Calculated properties

Within DFT-r2SCAN, Pt3Zn2 (No. 123) is found to have a V/N of 14.4 A^3/atom.

Within DFT-r2SCAN, Y2Mg3Pd4 (P-3m1) is found to have a V/N of 19.3 A^3/atom.

Tl2PbMo2O8 (No. 166) was studied in DFT-r2SCAN, where its V/N equals 17.6 A^3/atom.

VNiPt2 (No. 139) was studied in DFT-r2SCAN, where its V/N equals 13.5 A^3/atom.

CsPaV2O7 (No. 123) was studied in DFT-r2SCAN, where its V/N equals 13.8 A^3/atom.

Na2U2SnSe6 (C2/m) was studied in r²SCAN+rVV10, where its V/N equals 28.1 A^3/atom.

Within r²SCAN+rVV10, Ba2GaAmSe5 (No. 2) is found to have a V/N of 29.5 A^3/atom.

Rb5KBi2 (P-6m2) was studied in r²SCAN+rVV10, where its V/N equals 49.1 A^3/atom.